r2SCAN+rVV10 predicts that a nonpolar o-phase (Pbcn) Hf0.5Zr0.5O2 (111) film with 5 layers of metal ions and vacuum on both sides (Miller indices referred to a 4.9 × 5.7 × 5.2 Å cell, alternating Hf and Zr planes, 2 O replaced by NH per 48 Å² cell on each surface) (remark: not checked against measurements; it may have no barrier to the lower form; sensitive to the arrangement of H; only metastable) has an average bond length d_avg of O coordinated to 3 metal atoms at the surface with higher E_vac of 2.13 Å and an average Bader charge of 3-fold cation-coordinated oxygen at the higher-vacuum-level surface of -1.35 e.